Crystal	Symmetry	Method	Result
TbCuGe	P63mc	r2SCAN meta-GGA	mean Tb Bader volume 17.1 Å³; mean Cu Bader volume 16.5 Å³; mean Ge Bader volume 23.7 Å³
La2PtCu3Al4	P-4m2	r2SCAN meta-GGA	mean La Bader volume 21.9 Å³; mean Pt Bader volume 29.7 Å³; mean Cu Bader volume 22.8 Å³; mean Al Bader volume 11.7 Å³
LaRhPdSn	P-6m2	r2SCAN meta-GGA	mean La Bader volume 21.5 Å³; mean Rh Bader volume 21.7 Å³; mean Pd Bader volume 21.2 Å³; mean Sn Bader volume 22.3 Å³
Ac2FeInO6	C2/m	r2SCAN+U	mean Fe Bader volume 7.4 Å³; mean In Bader volume 10.8 Å³; mean Ac Bader volume 20.8 Å³; mean O Bader volume 12.9 Å³
Y3Pd3Ga	C2/m	r2SCAN meta-GGA	mean Y Bader volume 16.4 Å³; mean Pd Bader volume 27.1 Å³; mean Ga Bader volume 19.1 Å³
Ba3Ni4Ga2	C2/m	r2SCAN meta-GGA	mean Ba Bader volume 28.8 Å³; mean Ni Bader volume 20.1 Å³; mean Ga Bader volume 21.6 Å³
Rb5As2Br2	Cmce	r2SCAN+rVV10	mean Rb Bader volume 30.1 Å³; mean As Bader volume 45.4 Å³; mean Br Bader volume 46.8 Å³
Pt2CuSi4	R-3m	r2SCAN meta-GGA	mean Pt Bader volume 22.6 Å³; mean Cu Bader volume 12.7 Å³; mean Si Bader volume 12.7 Å³